Computed values

the reaction Mo(NH2)(CO)3* → Mo(NH2)(CO)2* + CO* on Mo/N-terminated β-Mo2N(001) was studied in harmonic transition-state theory on RPBE//rev-vdW-DF2 (remark: the surface itself rearranges), where its common logarithm of the rate constant of the back reaction in s⁻¹ per site, at 300 °C and unit coverages equals 2.5.
Within r²SCAN+rVV10, t-PbTiO₃(001) (space group P4mm) between TiN(001) electrodes in short circuit (17 cation planes thick, ending in TiO2, rock-salt TiN strained to fit the film, abrupt single-domain model, at the interface that the polarization points away from) (remark: not checked against measurements; the electrode is strained by up to 8.1%) is found to have an interface distance d from the film's terminal cations to the electrode's first atomic layer of 2.40 Å, a first-layer buckling of the electrode of 0.28 Å, a net charge of the nearer electrode half by Bader partitioning, normalised to interface area of 3.47 e/nm², a ⟨q_Bader⟩ of the film's outermost O atoms of -1.24 e and a maximum vertical offset Δz of the film's O from its outermost cations (positive toward the electrode) of 0.35 Å.
the gas-phase reaction cyclo[CHCHCHCHCHCHCHCH] → cyclo[CCHCHCCHCHCHCH] + H2 was studied in CCSD(T)//PBE0-D3(BJ) (remark: not checked against measurements), where its reaction enthalpy at 298 K equals 282.4 kJ mol⁻¹.
a substrate-free HfO₂ film with a thickness of 8 cation layers, cut parallel to the (101) plane of the polar Pca21 crystal (polar c axis, 36 Å² surface cell with 1 H₂O adsorbed per face and 1 H⁺ moved from the P+ face to the P− face) was studied in r²SCAN on r²SCAN+rVV10 geometries (remark: not checked against measurements), where its γ_surf (mean of both faces, relative to the crystal and free H2O at 0 K) equals 0.93 J m⁻², its ΔE vs. bulk m-phase (P21/c) and free H₂O at 0 K equals 325.4 meV per cation, its relative energy of the parent bulk polymorph, referenced to bulk monoclinic P21/c equals 61.7 meV per cation and its energy change per cell on H₂O uptake, relative to the bare film (negative if favourable) equals -5.314 eV.
The reaction C4H7O* → C3H7* + CO* at a full inhibitor layer of butanoic acid (bound by nPrCOOH → C4H7O* + O* + ½ H2; 4.0 per nm²) on bare W(110) (1.48 nm² cell) was studied in r²SCAN+rVV10 (remark: this method missed its lab check on layers' densities and losses), where its barrier height equals 1.83 eV.
Within DD-r²SCAN, P on Si's site next to a vacancy of O in alpha-quartz SiO2 (space group P3221) (in its lowest form at each charge) (remark: not checked against measurements) is found to have a defect relaxation volume for q = 0 of -8.1 Å3.
Within r²SCAN-D4//ωB97X-D3(BJ), the gas-phase protolysis Rh(cod)Cp + HI → Rh(cod)I + CpH (cod: 1,5-cyclooctadiene) (remark: the same calculation in ωB97M-V missed its lab check on activation energies; the saddle lies below the separated products) is found to have an activation enthalpy ΔH‡ at 298 K for the singlet pathway from isolated reactants of 24.8 kJ mol⁻¹.
KGa (space group Pnma) (r2SCAN-relaxed structure, b < c < a) was studied in DFT-r2SCAN, where its mean Fermi velocity v_F equals 5.29 ×10⁵ m/s.